Ca2Cu2Au intermetallic (space group C2/m, #12) by r²SCAN → heat of formation -0.35 eV per atom
CaRuO4F (space group C2/m, #12) by r²SCAN → mean Bader atomic volume of calcium 11.8 Å³, mean Bader atomic volume of ruthenium 12.1 Å³, mean Bader atomic volume of oxygen 17.2 Å³, mean Bader atomic volume of fluorine 17.7 Å³
EuAlF5 (europium aluminum fluoride) (space group Immm, #71) by r²SCAN → mean Bader atomic volume of europium 19.5 Å³, mean Bader atomic volume of aluminum 3.1 Å³, mean Bader atomic volume of fluorine 16.2 Å³
Ti2CoNiPt2Al2 (space group P-4m2, #115) by r²SCAN → shear modulus 61.0 GPa, modulus of elasticity 165 GPa, Poisson ratio (ν) 0.36, ρ 9.80 g/cm3, bulk modulus of elasticity 191 GPa, universal elastic anisotropy (AU) 2.4